DFT results

LiBeP (P4/nmm, #129), +0.75% uniaxial strain along [001]
functional: DFT-PBEsol
remark: doubtful
c-axis lattice thermal conductivity at room temperature: 5.074 W/mK

Sr<sub>2</sub>Ag<sub>4</sub>AlPbGe<sub>2</sub> (C2, #5)
functional: DFT-PBEsol
density of states within about 0.4 eV of the Fermi energy: 0.360 states/eV per atom
VRH shear modulus G: 27.36 GPa
Young's modulus E in the Hill approximation: 71.91 GPa
max. Γ phonon freq. (computed cell): 271.1 1/cm
ΔH<sub>mix</sub> relative to SrAg<sub>2</sub>PbGe (Imm2) and SrAg<sub>2</sub>AlGe (Imm2): -4.637 meV atom⁻¹
ν (Hill average): 0.314